First-principles data

r2SCAN meta-GGA predicts that the (100) face of CsCl-type MgO has a workfunction of 1.9 eV. When MgO (Fm-3m) is measured, the work function is 4.4 eV.